When Cd<sub>2</sub>SnO<sub>4</sub> (Fd-3m, cubic) is calculated with revPBE (remark: doubtful: it includes the strain energy of another functional's geometry), the relative total energy (Imma phase taken as zero) is 100.4 meV atom⁻¹.
When spinel MgGa<sub>2</sub>O<sub>4</sub> is calculated with PW91 (remark: doubtful: it includes the strain energy of another functional's geometry), the relative total energy (Imma phase taken as zero) is 6.50 meV atom⁻¹.
When tetragonal SrZrO3 (I4/mcm) is calculated with MACE-MPA-0 (machine-learned potential), the relative total energy (Imma phase taken as zero) is 7.22 meV atom⁻¹.
When cubic SrSnO<sub>3</sub> (Pm-3m, cubic) is calculated with PBE, the relative total energy (Imma phase taken as zero) is 42.23 meV atom⁻¹.
We ran LDA on VS<sub>2</sub> (Pa-3, cubic) (remark: doubtful: it includes the strain energy of another functional's geometry) and found that its relative total energy (Imma phase taken as zero) is -69.58 meV atom⁻¹.
We ran LAK on cubic PbHfO<sub>3</sub> (Pm-3m, cubic) (remark: doubtful: it includes the strain energy of another functional's geometry) and found that its relative total energy (Imma phase taken as zero) is 25.79 meV atom⁻¹.
We ran LDA on fluorite-type SiO<sub>2</sub> (remark: doubtful: it includes the strain energy of another functional's geometry) and found that its relative total energy (Imma phase taken as zero) is 850.8 meV atom⁻¹.
We ran r2SCAN on MgSn<sub>2</sub>O<sub>4</sub> (R3m, rhombohedral) (remark: doubtful: it includes the strain energy of another functional's geometry) and found that its relative total energy (Imma phase taken as zero) is 153.5 meV atom⁻¹.
When tetragonal BaPbO3 (I4/mcm) is calculated with PBE, the relative total energy (Imma phase taken as zero) is 4.09 meV atom⁻¹.
When spinel MgV2O4 (Fd-3m) is calculated with PBEsol (remark: not the ground state; doubtful: it includes the strain energy of another functional's geometry), the relative total energy (Imma phase taken as zero) is -68.28 meV atom⁻¹.
When perovskite CdTiO<sub>3</sub> (Pnma, orthorhombic) is calculated with SevenNet-l3i5 (machine-learned potential), the relative total energy (Imma phase taken as zero) is -5.84 meV atom⁻¹.
When YAlSe<sub>3</sub> (P6<sub>3</sub>/mmc, hexagonal) is calculated with PET-OMat-S+D3(BJ) (machine-learned potential), the relative total energy (Imma phase taken as zero) is -15.76 meV atom⁻¹.
When MgF<sub>2</sub> (Imma, orthorhombic) (started as C2/m) is calculated with LDA (remark: doubtful: it includes the strain energy of another functional's geometry), the relative total energy (Imma phase taken as zero) is -0.02 meV atom⁻¹.
We ran PBEsol on LaAlO<sub>3</sub> (I4/mcm, tetragonal) and found that its relative total energy (Imma phase taken as zero) is 0.24 meV atom⁻¹.
We ran r2SCAN on cubic BaSnO<sub>3</sub> (remark: doubtful: it includes the strain energy of another functional's geometry) and found that its relative total energy (Imma phase taken as zero) is -0.24 meV atom⁻¹.